Simulation summary

## low-density amorphous InGaZnO4 (5.24 g/cm³), 24 Ga atoms, defect-free, melt-quenched sample 2
HSE06 on r2SCAN geometries results
remark: such values missed their lab check; a learned potential made the glass
average magnitude of the ⁷¹Ga quadrupole coupling constant C_Q over all Ga atoms: 17.2 MHz
magnitude of the ⁷¹Ga quadrupole coupling constant C_Q averaged over the 20 atoms with 4 O nearest neighbors: 17.4 MHz
magnitude of the ⁷¹Ga quadrupole coupling constant C_Q averaged over the 4 atoms with 5 O nearest neighbors: 15.9 MHz